Simulation summary

beta-Si3N4, Ta interstitial defect, charge +2, spin 3/2, about S6 symmetry, nucleus: Si with 4 N at 1.73 to 1.74 Å, 5.76 Å from the atom with the most spin, mean of 6 alike by DD-PBE0 on HSE06 geometries => Voronoi spin population of the atom 0.001 electrons
baddeleyite-type HfO2, Cu interstitial defect, charge +2, spin 1/2, about Ci symmetry, nucleus: Hf with 7 O at 2.02 to 2.29 Å, 3.29 Å from the atom with the most spin, mean of 2 alike by r2SCAN on HSE06 geometries => Voronoi spin population of the atom 0.001 electrons
4H-SiC, N dopant on a C site neighboring a vacant Si site, 4H polytype, charge 0, spin 3/2, on the hexagonal site of C and the quasi-cubic site of Si, about Cs symmetry, nucleus: Si with 4 C at 1.85 to 1.89 Å, 1.85 Å from the atom with the most spin, mean of 4 alike by DD-PBE0 on HSE06 geometries (remark: a state with opposed spins is lower; not HSE06's ground state) => Voronoi spin population of the atom 0.013 electrons
alpha-quartz SiO2 (space group P3221), Zr dopant on a Si site neighboring a vacant O site, charge -1, spin 1/2, about C1 symmetry, nucleus: Si with 3 O at 1.68 Å, 2.66 Å from the atom with the most spin by DD-PBE0 on HSE06 geometries => Voronoi spin population of the atom 0.112 electrons